Compound; Symmetry; System; Functional; Remark; Result
gas-phase dissociative electron attachment e⁻ + Nb(NtBu)Cl → NbCl⁻ + NtBu; -; -; PBE0-D3(BJ)//ωB97X-D3(BJ); "not checked against measurements; a ground state's spin is unsure"; thermodynamic energy threshold E_thr at 0 K 4.16 eV
splitting of a free TiCl3(OSiH3) molecule into neutral TiCl2(OSiH3) and Cl fragments; -; -; B2GP-PLYP-D3(BJ)//ωB97X-D3(BJ); not checked against measurements; bond dissociation energy at 0 K 4.11 eV
4H-SiC; -; B-on-Si substitution, lowest-energy structure taken separately for each charge; DFT-HSE06; not checked against measurements; "Ω_rel at q = 0 -4.2 Å^3; formation energy sensitivity to equibiaxial tensile strain in the (001) plane for the defect with charge 0, ∂E_form/∂ε 101 meV/%; rate of change of the formation energy with uniaxial-stress tensile strain along [100], q = 0, lowest value over orientations 30 meV/%; strain derivative of the defect formation energy for uniaxial stress along [100] (tensile strain positive), charge state 0, maximum over defect orientations 60 meV/%"
breaking of the silicon-silicon bond in Si(SiH3)2(OH)-SiH3 (a molecular model of silicon) by liquid water; -; 4 additional explicit water molecules, pure water, associative mechanism; PBE0-D3(BJ)/SMD//B3LYP-D4; this method missed its lab check; Gibbs free energy of the product complex relative to the separated reactants at 25 °C -51.3 kJ mol⁻¹
gaseous Zn(C2H5)(acac); -; acac: acetylacetonate; ωB97X-D3(BJ); -; dipole moment 3.21 D
gas-phase dissociative electron attachment e⁻ + ZnCl(OEt) → Zn(OEt) + Cl⁻; -; -; CCSD(T)//ωB97X-D3(BJ); not checked against measurements; thermodynamic energy threshold E_thr at 0 K 1.02 eV
wurtzite ZnO; P6_3mc; interstitial N atom, charge +2, spin 1/2, about Cs symmetry, nucleus: N with 2 O at 1.33 to 1.36 Å and 1 Zn at 1.97 Å, part of the defect and with the most spin; DFT-HSE06; this charge is never the stable one; local p-channel spin population (PAW-sphere projection) 0.483 electrons
Si(100)(2×1)-F, one F atop each dimer atom; -; "etch step F2(g) → F (on a further Si) + F (on its neighbour Si and the site's own Ge), with the surface's Si-Ge (the named bond) parted (the first reaction of F2 near the Ge-Si back bond of (*Si)2(*SiF)GeF; Ge in place of the reacting Si atom), A = 1.18 nm² per surface cell"; HSE06-D3(BJ)//r²SCAN+rVV10; "r2SCAN+rVV10 missed its lab check on barriers; another bond may react more easily"; "Ea from the adsorbed state 0.12 eV; relative energy of the transition state, with the separated reactants as zero 0.14 eV; Ea,rev 5.43 eV; overall barrier (largest rise from any state to a later one) 0.14 eV"
amorphous SiO2 with 4.1 OH per nm²; -; reaction O-H* + AlMe2(OiPr) → O-AlMe(OiPr)* + CH4 (AlMe2(OiPr) = isopropoxodimethylaluminium), 1.45 nm² cell, gas at 10 Pa; transition-state theory on optB88-vdW//r²SCAN+rVV10; "r2SCAN+rVV10 missed its lab check on sticking probabilities; one patch of a glass that a learned potential made; the adsorbed and transition states count from slightly different forms of the surface; the slab has a lower form; with estimated vibrations"; "log10 of the site-normalized net reaction rate in s⁻¹ at 150 °C, with competing channels neglected 3.2; log10 of the site-normalized net reaction rate in s⁻¹ at 250 °C, with competing channels neglected 4.3; log10 of the site-normalized net reaction rate in s⁻¹ at 350 °C, with competing channels neglected 4.2; log10 of the site-normalized net reaction rate in s⁻¹ at 450 °C, with competing channels neglected 3.9"
CsCl-type IrAl(110) roughened by 0.5 monolayer of its own atoms on random lattice sites; -; mean of 2 samples, 101 Å² surface cell; r²SCAN + Boltzmann transport; "this method missed its lab check on pure metals; a wider cell would probably scatter more"; "degree of diffuse electron scattering, 1 - p (0 when purely specular) 0.454; dρ/d(1/t) per surface in the thick-film limit, averaged over transport directions 19.74 μΩ cm nm; one surface's contribution to (ρ − ρ0)d in a thick film with current along [001] 18.10 μΩ cm nm; one surface's contribution to (ρ − ρ0)d in a thick film with current along [1-10] 21.29 μΩ cm nm"
gas-phase dissociative electron attachment e⁻ + SnCl(OEt) → SnCl + OEt⁻; -; -; B2GP-PLYP-D3(BJ)//ωB97X-D3(BJ); not checked against measurements; thermodynamic energy threshold E_thr at 0 K 1.91 eV
C6H6 on Ru(10-15); -; lateral cell area: 1.69 nm²; r²SCAN+rVV10//rev-vdW-DF2; "not checked against measurements; a forced packing, past saturation"; average E_ads at 3.0 adsorbates/nm², negative for exothermic adsorption -1.95 eV
a-Ga-Zn-O (cation ratio Ga:Zn = 1:2); -; "Ga atom (bonded to 5 O; to 4 O without the defect; 3.68 Å from the defect) at interstitial H (charge -1; as H on metal; nearest metals Ga at 1.6 Å, Zn at 1.8 Å, Zn at 2.8 Å, Ga at 2.9 Å and Ga at 2.9 Å)"; HSE06 on r²SCAN geometries; "such values missed their lab check; a learned potential made the glass; usually not the lowest form at this charge"; nuclear quadrupole coupling constant C_Q of ⁷¹Ga 16.0 MHz
bare Co(0001) surface relative to amorphous SiO2 with 4.1 OH nm⁻²; -; initial uptake of isopropoxodimethylaluminium with no inhibitor, 10 Pa precursor partial pressure; transition-state theory on r²SCAN+rVV10 (no better than guessing on published processes); "this method missed its lab check on sticking probabilities; first steps on ideal surfaces, not a film's selectivity; one patch of a glass that a learned potential made; the reference surface relaxed to a lower form; the slab has a lower form; this approach missed its lab check on selectivity; uptake on SiO2 may be too high"; "log10 of the Co(0001)/SiO2 uptake rate ratio at 150 °C 0.0; log10 of the Co(0001)/SiO2 uptake rate ratio at 250 °C 0.0; log10 of the Co(0001)/SiO2 uptake rate ratio at 350 °C 0.0"
TiN(111)/orthorhombic Hf0.5Zr0.5O2/TiN(111) stack; -; model's 24 O atoms bonded to two Zr and one Hf in the orthorhombic Hf0.5Zr0.5O2 in a stack; PBEsol on r²SCAN geometries; "atoms' shifts narrowly missed their lab check; one small model of the interface; the stack's own moments are left out; the shift's zero is unsure by a few tenths of an eV"; "mean initial-state O 1s binding-energy shift (relative to the mean line 3 to 5.5 Å from the metal in the orthorhombic Hf0.5Zr0.5O2) -0.38 eV; lowest initial-state O 1s binding-energy shift (relative to the mean line 3 to 5.5 Å from the metal in the orthorhombic Hf0.5Zr0.5O2) -0.54 eV; highest initial-state O 1s binding-energy shift (relative to the mean line 3 to 5.5 Å from the metal in the orthorhombic Hf0.5Zr0.5O2) -0.22 eV"
the reaction Cu(hfac)2(g) + 4 [AlH(CH3)2]2(g) → CuAl2(s) + 2 Al(hfac)(CH3)2(g) + 4 Al(CH3)3(g) + 4 H2(g); -; hfac: hexafluoroacetylacetonate; RPBE//rev-vdW-DF2; this method missed its lab check, putting depositions too far uphill; "reaction energy without zero-point or thermal corrections -2.69 eV; free energy change of the reaction at 200 °C, 1 bar of each gas -6.26 eV; free energy change of the reaction at 300 °C, 1 bar of each gas -6.94 eV; free energy change of the reaction at 400 °C, 1 bar of each gas -7.63 eV"
Ti in place of one Si atom 3.0 Å below the Co/Si-terminated CoSi(100) surface; -; -; rev-vdW-DF2; -; "Ti height above the topmost atoms of the clean surface -2.95 Å; distance of Ti from the ideal lattice position 0.03 Å; distance between Ti and the closest Co atom 2.40 Å; distance between Ti and the closest Si atom 2.69 Å; Ti Bader charge 1.23 e; maximal displacement magnitude among host atoms 0.14 Å"
Ge(001) surface with a 2×1 surface unit cell and H termination; -; "reaction Si (second layer) + Ge (top layer) → Si (top layer) + Ge (second layer) (direct exchange between the top two layers; the two bonded atoms swap places directly, with no adatom or vacancy to help), lateral cell area of 2.56 nm²"; rev-vdW-DF2//r²SCAN+rVV10; not checked against measurements; E_rxn -0.13 eV
gas-phase reaction TeMe(nPr) → TeMe + nPr; -; -; a collision-limit estimate on ωB97M(2)//PBE0-D3(BJ); "not checked against measurements; spin-orbit coupling is treated only roughly"; "log10 of the upper limit to the high-pressure-limit rate constant (s⁻¹) at 200 °C -5.5; log10 of the upper limit to the high-pressure-limit rate constant (s⁻¹) at 300 °C -1.2; log10 of the upper limit to the high-pressure-limit rate constant (s⁻¹) at 400 °C 1.8"
bare Mo(110); -; "Mo(CO)6 adsorbed on a full inhibitor layer of HCOOH (bound by HCOOH → CHO2* + ½ H2; 7.2 per nm²), less one molecule per cell,, 1.54 nm² cell, gas at 10 Pa"; transition-state theory on r²SCAN+rVV10; "not checked against measurements; with estimated vibrations"; lg θeq for molecular adsorption at 250 °C, with no reactions considered -5.8
free-standing monolayer 1H-MoS2 with one Nb_Mo substitutional defect and one adsorbed Na atom; -; -; HSE06+rVV10 on r²SCAN+rVV10 geometries; the same calculation in r2SCAN+rVV10 missed its lab check; "adsorption energy at the most stable site, relative to the isolated atom (positive = bound) 3.43 eV; energy of the transition state for crossing the sheet, with the free atom as zero 5.78 eV; ΔE_min (ref. adatom on pristine sheet) -1.96 eV; ETS for penetration vs. adatom on the pristine sheet 7.25 eV"
the reaction CHCHCHCHC(CH)O* + O* → CHCHCHCHC(C)O* + OH* on Ir(211); -; -; optB88-vdW//rev-vdW-DF2; the same calculation in rev-vdW-DF2 missed its lab check; E_act vs. separately adsorbed reactants 1.63 eV
originally bare a-HfO2 slab with 7.5 S atoms/nm² substituted on O sites; -; reaction O(surface) + 1/2 S2(g) → S(surface) + 1/2 O2(g), A = 1.20 nm² per surface cell; rev-vdW-DF2//r²SCAN+rVV10; "not checked against measurements; a rebuilt layer, which a real surface needn't reach; one patch of a glass that a learned potential made; the slab may be too thin"; integral reaction energy at this coverage, averaged from zero coverage 2.05 eV
isolated system of one neutral bromine atom and one neutral cadmium atom; -; lowest state found, E(AB) − E(A) − E(B); scalar-relativistic ωB97M-V; not checked against measurements; "E_int at R = 0.3 Å 10116.1 eV; E_int at R = 0.35 Å 6841.2 eV; E_int at R = 0.4 Å 4853.5 eV; E_int at R = 0.45 Å 3423.6 eV; E_int at R = 0.5 Å 2455.6 eV; E_int at R = 0.6 Å 1374.6 eV"
Al(CH3)3I* dissociation into Al(CH3)2I* and CH3* on the Al/Sc-terminated Al3Sc(111) surface; -; -; RPBE//rev-vdW-DF2; "this method puts whole depositions too far uphill; an adsorbate has partly split"; ΔE_rxn (species adsorbed separately) -0.22 eV
gas-phase dissociative electron attachment e⁻ + PH(NMe2) → P(NMe2)⁻ + H; -; -; ωB97M-V//ωB97X-D3(BJ); not checked against measurements; thermodynamic energy threshold E_thr at 0 K 2.53 eV
diamond-cubic Ge; -; Ga-vacancy complex, total spin moment of 0 μB in the -1 charge state and 1 μB in the -2 charge state; DFT-HSE06; "the spin is unsure; depends on the cell's size"; "(2-/1-) double acceptor level above the valence band 0.37 eV; (2-/1-) double acceptor level below the conduction band 0.42 eV"
the gas-phase dissociation VO(OMe)3 → VO(OMe)2 + OCH3; -; -; r²SCAN-D4//ωB97X-D3(BJ); not checked against measurements; bond dissociation energy at 0 K 3.81 eV
interstitial O in amorphous In-Zn-O with an In/Zn atomic ratio of 1/1; -; at a site where it rests at charge 0 as a peroxide ion, with O bonded to Zn at 1.98 Å, Zn at 2.10 Å, In at 2.62 Å, and O bonded to Zn at 2.03 Å, In at 2.11 Å; DFT-HSE06; "a learned potential made the glass; not checked against measurements, and a related check on crystals missed; one site in one model"; (2-/0) transition level above the valence band 1.38 eV
Si2N2O; Cmc21; F on O's site next to interstitial H, charge -1, spin 1/2, about Cs symmetry, nucleus: F with 2 Si at 1.90 to 1.94 Å, part of the defect, 1.9 Å from the atom with the most spin; DFT-HSE06; "this charge is never the stable one; in a test radical the isotropic part was over 25% off the all-electron value"; "smallest-magnitude ¹⁹F HFC tensor principal component 154 MHz; middle-magnitude ¹⁹F HFC tensor principal component 162 MHz; largest-magnitude principal value of the ¹⁹F hyperfine tensor 547 MHz; core-polarization contribution to the isotropic ¹⁹F hyperfine constant -83.6 MHz"
bare Cu(111); -; ordered monolayer of the thiol C11H22S (R-SH → RS* + ½ H2, R = undec-10-enyl); optB88-vdW on rev-vdW-DF2 geometries; "not checked against measurements; without the metal adatoms that real thiolates bind; a small difference, which magnifies errors"; "reaction energy ΔEr per molecule inserted into the monolayer (from 3.64 to 4.55 molecules/nm², negative if downhill) -2.3 eV; reaction energy ΔEr per molecule inserted into the monolayer (from 4.55 to 5.21 molecules/nm², negative if downhill) -2.2 eV"
beta-Si3N4; -; Au-on-Si substitution, chemical potentials referenced to the elemental phases; DFT-HSE06; not checked against measurements; formation energy at the VBM for charge state -3 18.08 eV